DFT results

r2SCAN+U predicts that Al2MnCa2Si3O13 (space group P2_1/m) has a field gradient Vzz (Mn) of 7.75 ×10²¹ V/m², a field gradient's asymmetry (Mn) of 0.49, a quadrupole coupling size (Mn) of 61.8 MHz and a highest NQR line (Mn) of 17.8 MHz.

DFT-r2SCAN predicts that the Ca-Pd-Ag compound Ca8PdAg2 (space group Cm) has a nearest neighbours (Ca–Ag) of 3.00 Å and a nearest neighbours (Ca–Pd) of 3.03 Å.

r2SCAN+rVV10 predicts that calcium zinc antimonide (Ca3Zn2Sb4) (space group C2/m) has a states at the Fermi level of 0.39 per eV per atom.

DFT-r2SCAN gives uranium gold silicide (UAuSi) (space group P-6m2) an interband ε2 (3 eV) of 11 and an interband ε2 (5 eV) of 11.

DFT-r2SCAN gives titanium iron germanide (Ti4Fe7Ge6) (space group Im-3m) a unscreened plasma energy of free electrons of 1.79 eV, a least unscreened plasma energy over polarisations of 1.56 eV, a lowest plasmon of 19.10 eV, a sunlight absorbed by an opaque piece of 45 %, a daylight through a 10 nm film of 23 % and a mean interband ε2 from 800 to 2500 nm of 40.

r2SCAN with spin–orbit coupling gives lithium cobalt oxide (Li2CoO3) (space group C2/m) a magnetic anisotropy constant of 0.78 MJ/m³ and a magnetic anisotropy energy of 0.23 meV per magnetic atom.

DFT-r2SCAN gives calcium zirconium tantalum nitride (Ca4Zr3TaN8) (space group R-3m) an interband ε2 (0.5 eV) of 1.9, an interband ε2 (0.75 eV) of 0.47, an interband ε2 (1 eV) of 0.19, an interband ε2 (1.25 eV) of 0.10, an interband ε2 (1.5 eV) of 0.07 and an interband ε2 (2 eV) of 0.03.

DFT-r2SCAN predicts that SrAg2F6 (space group P21/m) has a nearest neighbours (Ag–F) of 2.05 Å and a nearest neighbours (Sr–F) of 2.39 Å.

r2SCAN+U predicts that sodium vanadium fluoride (Na5V3F14) (space group Cccm) has an electrons per atom (filled shells, V 3d) of 2.9, a band centre from the valence band top (filled shells, V 3d) of -2.40 eV, an electrons per atom (filled shells, F 2p) of 5.7 and a band centre from the valence band top (filled shells, F 2p) of -4.75 eV.

DFT-r2SCAN gives the Fe-Ni-Zn compound FeNi3Zn2 (space group P4/mmm) a reflectance (450 nm) of 54 %, a reflectance (550 nm) of 59 %, a reflectance (633 nm) of 63 % and a reflectance (650 nm) of 64 %.

r2SCAN+U predicts that calcium manganese iridium oxide (Ca3Mn2Ir2O12) (space group P1) has an elastic constant (C44) of 92.3 GPa, an elastic constant (C55) of 79.4 GPa, an elastic constant (C66) of 75.2 GPa, an elastic constant (C14) of -2.0 GPa, an elastic constant (C15) of -4.5 GPa and an elastic constant (C16) of 14.3 GPa.

r2SCAN+rVV10 shifted to the HSE06 gap gives AgCsBrF (space group P6_3mc) a refractive index at 589 nm (across c) of 1.82 and a refractive index at 589 nm (along c) of 1.68.

DFT-r2SCAN predicts that yttrium platinum arsenide (YPt5As) (space group P4/mmm) has a bulk modulus of 192 GPa.

DFT-r2SCAN predicts that Ba2Mg4In3Al (space group P-4m2) has a width of hyperbolic range of 0.00 eV and a mean interband ε2 from 800 to 2500 nm of 24.

DFT-r2SCAN gives the La-Cu-Zn-Al compound La2Cu7Zn2Al (space group P2/m) a width of hyperbolic range of 0.00 eV and a mean interband ε2 from 800 to 2500 nm of 50.

r2SCAN+U predicts that Ni3Mo2O8(SeO3) (space group P-1) has a mean Bader basin volume (Ni) of 8.7 Å³, a mean Bader basin volume (Mo) of 9.1 Å³, a mean Bader basin volume (Se) of 15.4 Å³ and a mean Bader basin volume (O) of 12.8 Å³.

DFT-r2SCAN predicts that Sc8CO4N3 (space group R-3m) has a colour CIELAB (L*) of 46, a colour CIELAB (a*) of 57, a colour CIELAB (b*) of 4 and a colour CIELAB (C*) of 57.

DFT-r2SCAN gives the Ir-Zn-Al compound Ir3ZnAl2 (space group P4/mmm) an energy of formation of -0.82 eV/atom.

DFT-r2SCAN predicts that barium calcium platinum arsenide (BaCaPt2As2) (space group P-3m1) has a quadrupole coupling size (Ca) of 0.581 MHz, a highest NQR line (Ca) of 0.125 MHz, a field gradient Vzz (As) of -8.38 ×10²¹ V/m², a field gradient's asymmetry (As) of 0.00, a quadrupole coupling size (As) of 63.0 MHz and a highest NQR line (As) of 31.5 MHz.

r2SCAN+rVV10 gives the Sr-Pd compound Sr4Pd (space group I4/mmm) a nearest neighbours (Sr–Pd) of 2.98 Å.

r2SCAN+rVV10 gives silicon(IV) selenide (space group I4/mcm) a hole mass (in the ab plane) of 1.7 m_e and a hole mass (along c) of 1.3 m_e.

r2SCAN with spin–orbit coupling predicts that In2SeS2 (space group P-3m1) has a valence spin splitting of 0.00 meV, a valence spin splitting coefficient α of 0.00 eV Å, a conduction spin splitting of 0.00 meV and a conduction spin splitting coefficient α of 0.00 eV Å.

DFT-r2SCAN gives magnesium tantalum nitride (Mg5Ta3N8) (space group R-3m) a colour CIELAB (L*) of 53, a colour CIELAB (a*) of -2, a colour CIELAB (b*) of -8 and a colour CIELAB (C*) of 8.

DFT-r2SCAN predicts that K2SbF6 (space group P4_2/mnm) has a nearest neighbours (Sb–F) of 2.04 Å and a nearest neighbours (K–F) of 2.59 Å.